Computed values

Si3N4 in the amorphous state, reaction Si-N + H2 → Si-H + H-N of one molecule with one Si-N bond, attack on the Si of an SiN4 unit at one 1.79 Å bond chosen for a low saddle point, leaving N shared by 3 Si at 108° and 123° to that bond by r2SCAN+rVV10 (remark: this method missed its lab check on reaction energies; a learned potential made the glass) -> E(product) − E(empty glass) − E(free molecule) -0.02 eV
bilayer of H-MoSTe (S-Mo-Te from the bottom) on MoSe2 in AbA BcB stacking, sites labeled bottom to top, uppercase for anions and lowercase for cations, strained to the same lattice parameter by DFT (LDA) (remark: not checked against measurements) -> VBM energy with the top-side vacuum level set to zero -3.834 eV, CBM vs. vacuum (top surface) -3.555 eV
the gas-phase dissociative electron attachment e⁻ + ZrFCl3 → ZrFCl2 + Cl⁻ by ωB97M-V//ωB97X-D3(BJ) (remark: not checked against measurements) -> thermodynamic energy threshold E_thr at 0 K 1.33 eV
BBB* → B2* + B* on Rh(111) by optB88-vdW//rev-vdW-DF2 (remark: the same calculation in rev-vdW-DF2 missed its lab check) -> energy barrier for the surface reaction from the adsorbed initial state 0.61 eV
1L-MoS2 on polar 1L-CuInP2Se6, 2x2 on 1x1, misfit strain in the polar layer, its P away from MoS2, Cu-free side at the interface by rev-vdW-DF2 with spin-orbit coupling (remark: not checked against measurements) -> valence band maximum relative to the vacuum above (at Γ in the supercell's folded zone) -5.785 eV, projected weight of the highest-energy valence band state on layer 1 from the bottom 100 %, projected weight of the highest-energy valence band state on layer 2 from the bottom 0.00 %, E_CBM at the supercell Γ point with the upper vacuum level set to zero -4.820 eV, contribution of layer 1 from the bottom to the conduction band minimum 96 %, contribution of layer 2 from the bottom to the conduction band minimum 4 %
SO2 on clean NiSi(010) (Pnma setting, b the shortest axis), intact molecule, surface coverage 0.89 nm^-2 by r2SCAN+rVV10 (remark: the thin slab distorts; the surface is metastable, as it has a lower form) -> surface deformation energy 0.42 eV, molecular deformation energy on adsorption 1.87 eV, interaction energy between the deformed adsorbate and the deformed surface -5.72 eV, non-local van der Waals contribution to the adsorption energy -0.29 eV, change in zero-point energy upon adsorption 0.04 eV, highest normal-mode wavenumber of the adsorbate in the harmonic approximation 757 cm⁻¹
gaseous Cu(tfac), tfac: trifluoroacetylacetonato by ωB97M-V//PBE0-D3(BJ) -> spin multiplicity 2S+1 of the electronic ground state 1
a-In–Ga–Zn–O with cation ratio In:Ga:Zn = 5:1:3, O atom (bonded to 3 In and 1 Zn; 3.52 Å from the defect) at interstitial H (charge +1; as a hydroxyl; nearest metals In at 2.5 Å, In at 2.5 Å, In at 3.0 Å, In at 3.0 Å and In at 3.0 Å) by DFT-r2SCAN (remark: not checked against measurements; a learned potential made the glass; without the cell's charged background, about 0.2 eV higher per unit of positive charge; with the core hole its sign may differ) -> O 1s XPS binding energy shift (initial-state approximation) referenced to the mean of all O sites in the defect-free film -0.13 eV, O 1s binding energy shift in the initial-state approximation, relative to the same atom without the defect 0.00 eV
reduced-density amorphous InGaZnO4 (ρ = 5.53 g cm⁻³), O atom (of those within 4 Å) whose 1s level changes most at interstitial H (charge -1) by LAK on r2SCAN geometries (remark: such values missed their lab check; a learned potential made the glass; some sites include a lasting rearrangement of the glass; most sites probably have a lower form) -> ¹⁷O C_Q magnitude (mean of 31 sites) 3.36 MHz, ¹⁷O C_Q magnitude (min of 31 sites) 0.52 MHz, maximum absolute nuclear quadrupole coupling constant C_Q of oxygen-17 among 31 sites 5.61 MHz, 1σ variation over 31 sites in the unsigned ¹⁷O NMR quadrupolar coupling C_Q 1.24 MHz, mean magnitude of the ¹⁷O quadrupolar coupling constant C_Q over the 3 sites coordinated by 1 Ga and 2 Zn 4.40 MHz, mean magnitude of the ¹⁷O quadrupolar coupling constant C_Q over the 4 sites coordinated by 2 In and 1 Ga 4.56 MHz
phosphorus-doped SiGe (F-43m) with a dopant concentration of 2.2×10²⁰ atoms/cm³ (0.926% of the germanium replaced), periodically doped ordered alloy, neutral impurities, r2SCAN cell parameters from before doping, excluding SOC by DFT-r2SCAN (remark: not checked against measurements) -> VBM energy of the doped crystal relative to the pristine VBM, after alignment at the host cores -0.017 eV, Bloch character retained by the valence band edge 99 %, phosphorus character of the valence band edge 0.3 %, shift of the conduction band minimum on doping, referenced to the host atomic cores -0.027 eV, spectral weight retained by the conduction band edge 98 %, P-projected weight of the conduction-band edge 1.4 %
bare TiN(100) versus amorphous Si3N4 with 4.3 NH2 and 4.3 NH per nm², initial uptake of bis(cyclopentadienyl)ruthenium after the inhibitor bis(dimethylamino)dimethylsilane (100 Pa; a layer with a one-molecule gap in each cell wherever it stays), precursor at 10 Pa by transition-state theory on rev-vdW-DF2//r2SCAN+rVV10 (no better than guessing on published processes) (remark: this method missed its lab check on sticking probabilities; first steps on ideal surfaces, not a film's selectivity; one patch of a glass that a learned potential made; the limits are for a further step that takes 1 s or no time; the slab has a lower form; this approach missed its lab check on selectivity; uptake on TiN(100) is rough) -> lower bound of log10 of the TiN(100)-to-Si3N4 uptake-rate ratio at 150 °C 11.9, lower bound of log10 of the TiN(100)-to-Si3N4 uptake-rate ratio at 250 °C 9.8, lower bound of log10 of the TiN(100)-to-Si3N4 uptake-rate ratio at 350 °C 8.4, log10(r_TiN(100)/r_Si3N4) upper bound (150 °C) 16.9, log10(r_TiN(100)/r_Si3N4) upper bound (250 °C) 13.9, log10(r_TiN(100)/r_Si3N4) upper bound (350 °C) 11.8
SiO2 (P3121), α-quartz structure, in compression along [2-1-10], other stresses relaxed by DFT-r2SCAN -> transverse strain ε⊥ orthogonal to [01-10] and the load under an applied compressive strain of 12% 0.6 %, transverse strain ε⊥ orthogonal to [01-10] and the load under an applied compressive strain of 14% 0.7 %, transverse strain ε⊥ orthogonal to [01-10] and the load under an applied compressive strain of 16% 0.9 %, transverse strain ε⊥ orthogonal to [01-10] and the load under an applied compressive strain of 18% 1.3 %, transverse strain ε⊥ orthogonal to [01-10] and the load under an applied compressive strain of 19% 1.5 %, transverse strain ε⊥ orthogonal to [01-10] and the load under an applied compressive strain of 20% 1.8 %
gaseous WO(OH), name: hydroxooxotungsten by binary-encounter-Bethe (BEB) theory on Hartree-Fock orbitals with an ωB97M-V threshold (remark: not checked against measurements; Hartree-Fock's electronic state may differ from DFT's) -> total cross section for ionization by electron impact at 10 eV 0.124 Å², total cross section for ionization by electron impact at 12 eV 0.440 Å², total cross section for ionization by electron impact at 15 eV 1.16 Å², total cross section for ionization by electron impact at 20 eV 2.83 Å², total cross section for ionization by electron impact at 30 eV 5.14 Å², total cross section for ionization by electron impact at 50 eV 7.07 Å²
P42/nmc tetragonal Hf0.5Zr0.5O2, Ca on 6.25% of cation sites, compensating O vacancies on 3.12% of O sites, film constrained in plane to the (001) net of the polar phase, biaxially strained by 0%, own lowest-energy orientation, alloy modeled by one Hf15Zr15Ca2O62 SQS by DFT-PBEsol (remark: not checked against measurements; the tetragonal cell is distorted, and is tetragonal only on average) -> smallest of the three pseudocubic lattice parameters 5.039 angstrom, bpc (apc ≤ bpc ≤ cpc) 5.081 angstrom, longest pseudocubic lattice constant 5.249 angstrom
NbRh3 (P63/mmc), structure optimized with r2SCAN by LAK + Boltzmann transport with a constant mean free path (remark: the same calculation in r2SCAN missed its lab check; may not be converged) -> ordinary RH at 295 K (H ∥ a, low-field limit, negative if electron-like) 1.22 ×10⁻¹⁰ m³/C, ordinary Hall coefficient R0 in the low-field limit (T = 295 K, H ∥ c, negative for electrons) 3.02 ×10⁻¹⁰ m³/C, direction-averaged ordinary low-field Hall coefficient RH at 295 K (negative for electrons) 1.82 ×10⁻¹⁰ m³/C
gas-phase reaction WCp2H2 + H2O → WCpH2(OH) + CpH by ωB97M-V//PBE0-D3(BJ) (remark: not checked against measurements) -> reaction enthalpy ΔHr at T = 298 K 146.0 kJ/mol, ΔrG (298 K, 1 bar) 129 kJ/mol, ΔrG (500 K, 1 bar) 117 kJ/mol, ΔrG (700 K, 1 bar) 105 kJ/mol
amorphous Al2O3 film on amorphous In3GaZn2O8, O atom (bonded to 2 Al at 1.79 to 1.80 Å, 1 Zn at 2.02 Å and 1 In at 2.41 Å; 3.2 Å from the defect's centre; 0.7 Å into the amorphous In3GaZn2O8 from the interface) at an O vacancy with added NH (charge +3; spin moment 1 μB; 1.0 Å into the amorphous In3GaZn2O8 from the interface) in a stack by PBEsol ΔSCF on HSE06 geometries (remark: atoms' shifts narrowly missed their lab check; one small model of the interface; the mean of any spin-split line; includes a wider rearrangement of the stack; atoms move off their sites) -> ΔEB(O 1s) relative to the same atom in the defect-free system 1.54 eV
gas-phase dissociative attachment (e + AuCl(C2H4) → Cl + Au(C2H4)⁻, anion made up of weakly associated fragments) by CCSD(T)//ωB97X-D3(BJ) (remark: not checked against measurements) -> thermodynamic energy threshold E_thr at 0 K 2.48 eV
polar Pca2₁ Hf0.5Zr0.5O2 containing Ca on 3.12% of cation sites together with compensating O-site vacancies on 1.56% of O sites, zero pressure, single Zr16Hf15CaO63 SQS realization, uniform (no nucleation or domain walls) switching via Pbcm with through-plane O displacement past the cations by DFT-PBEsol (remark: not checked against measurements) -> ΔEsw (switching barrier) 152.1 meV per formula unit, reaction energy of polarization switching, E_final − E_initial, without dopant rearrangement 0.7 meV per formula unit, Psp (half the switching charge along c) 65.7 μC/cm2
bixbyite indium(III) oxide, point defect Ru_i, ground-state configuration along the migration path by DFT-PBEsol (remark: the supercell may bias an open shell's anisotropy; not checked against measurements) -> lowest principal value of the force dipole tensor at defect charge q = +2, Fermi level at the top of the valence band (positive when it dilates the crystal) 9.3 eV, middle principal elastic dipole moment at charge +2, Fermi level at VBM (sign convention: positive expands the crystal) 9.3 eV, largest principal elastic dipole component, q = +2, Fermi level referenced to and set at the VBM (positive sign for lattice dilation) 10.5 eV
dihafnium silicide (Hf2Si) (I4/mcm) by TASK (remark: not checked against measurements) -> resistivity–mean free path product for transport along a, constant-λ approximation 33.7 ×10⁻¹⁶ Ω m², (ρ₀λ)_c, constant mean free path 11.9 ×10⁻¹⁶ Ω m², directionally averaged resistivity–mean free path product, constant-λ approximation 21.0 ×10⁻¹⁶ Ω m²
wurtzite ZnO doped with 25% Be on the cation sites, single-domain (0001) epitaxial film, -3% biaxial strain, alloy modeled by one Zn36Be12O48 SQS by DFT-r2SCAN (remark: the same calculation in r2SCAN+rVV10 missed its lab check; functionals disagree widely) -> effective d33 of a film clamped by its substrate, along the film normal 1.70 pm/V
water-solvated [Zn(C8H4O4)(H2O)5] complex, octahedral, singlet, ligand bound by 1 carboxyl O; ligand, in any protonation state: phthalate by B3LYP-D4/C-PCM with 12 explicit outer waters -> mean length of the Zn–O bonds to the ligand's carboxyl donors 2.071 angstrom, mean Zn–O(water) bond distance 2.147 angstrom, number of hydrogen bonds accepted from the solute by outer-shell water molecules 7, number of H-bonds accepted by the solute from the outer waters 7
wz-AlN with Si and compensating vacancies on 6.25% and 2.08% of the cation lattice sites, respectively, (0001) growth plane, -3% biaxial strain, disorder represented by a single quasi-random Al44Si3N48 supercell by r2SCAN+rVV10 -> average effective coordination number of Al 4.0, mean bond length of aluminum atoms 1.858 angstrom, average effective coordination number of Si 3.9, mean bond length of silicon atoms 1.741 angstrom, average effective coordination number of N 3.9, mean bond length of nitrogen atoms 1.847 angstrom